According to r2SCAN, the point defect Al(Cd) (site 1 of 5) in monoclinic Cd5ZnS6 (Pm, monoclinic) (1 in 20) has a lattice constant a of 7.091 Å, a lattice constant b of 4.090 Å, a lattice constant c of 10.04 Å, a mean distance from the doped site to its 4 nearest neighbours of 2.307 Å and a change in volume per atom of -0.194 %.
According to r2SCAN, the point defect Nb(Zr) in tetragonal Ca3ZrPd4 (P4/mmm, tetragonal) (1 in 4) has a lattice constant a of 3.425 Å, a lattice constant c of 14.26 Å, a mean distance from the doped site to its 8 nearest neighbours of 2.750 Å and a change in volume per atom of -0.579 %.
According to r2SCAN, F substituting for O (next to 5 Ba and 1 La) in Ba4LaO5 (I4) (1 in 15) has a lattice constant a of 8.617 Å, a lattice constant c of 5.460 Å, a mean distance from the doped site to its 6 nearest neighbours of 2.802 Å and a change in volume per atom of -0.074 %.
According to r2SCAN, the point defect Hf(Ca) in orthorhombic Ca2Pd2Si (Fdd2, orthorhombic) (1 in 12) has a lattice constant a of 9.823 Å, a lattice constant b of 15.19 Å, a lattice constant c of 5.539 Å, a mean distance from the doped site to its 15 nearest neighbours of 3.259 Å and a change in volume per atom of -1.683 %.
According to r2SCAN, InSn (P-6m2) (remark: doubtful: the k-mesh, or the interpolation on it, may be too coarse) has a lattice constant a of 3.262 Å and a lattice constant c of 5.797 Å.
At the r2SCAN level, the point defect Se(Te) in tetragonal ZrInTe (P4/nmm, tetragonal) (1 in 8) shows a lattice constant a of 4.016 Å, a lattice constant c of 8.946 Å, a mean distance from the doped site to its 5 nearest neighbours of 2.949 Å and a change in volume per atom of -1.214 %.
According to r2SCAN, the point defect Al(Zn) in tetragonal Ba2CoZnN (P4/mmm, tetragonal) (1 in 6) has a lattice constant a of 5.822 Å, a lattice constant c of 3.518 Å, a mean distance from the doped site to its 10 nearest neighbours of 3.400 Å and a change in volume per atom of 0.783 %.
According to r2SCAN, the point defect Sn(As) (site 1 of 6) in orthorhombic ordered In0.625Ga0.375As (Pmm2, orthorhombic) (1 in 16) has a lattice constant a of 4.182 Å, a lattice constant b of 8.436 Å, a lattice constant c of 12.10 Å, a mean distance from the doped site to its 4 nearest neighbours of 2.675 Å and a change in volume per atom of 1.771 %.
At the r2SCAN level, the point defect I(Te) (site 1 of 2) in orthorhombic BaIn2Te4 (Cccm, orthorhombic) (1 in 16) shows a lattice constant a of 7.275 Å, a lattice constant b of 12.23 Å, a lattice constant c of 12.35 Å, a mean distance from the doped site to its 2 nearest neighbours of 3.060 Å and a change in volume per atom of 0.518 %.
According to r2SCAN, the point defect Hf(Ti) in tetragonal Pb2TiNbO6 (P4/mmm, tetragonal) (1 in 4) has a lattice constant a of 4.026 Å, a lattice constant c of 8.045 Å, a mean distance from the doped site to its 6 nearest neighbours of 2.062 Å and a change in volume per atom of 1.810 %.
According to r2SCAN, Si substituting for As (site 1 of 4) in In7GaAs4Sb4 (Pm) (1 in 8) has a lattice constant a of 7.732 Å, a lattice constant b of 4.378 Å, a lattice constant c of 14.79 Å, a mean distance from the doped site to its 4 nearest neighbours of 2.536 Å and a change in volume per atom of -0.585 %.
At the r2SCAN+rVV10 level, Cd substituting for Bi (site 2 of 2) in GeBi4Te7 (P-3m1) (1 in 12) shows a lattice constant a of 4.342 Å, a lattice constant c of 24.07 Å, a mean distance from the doped site to its 6 nearest neighbours of 3.065 Å and a change in volume per atom of -1.638 %.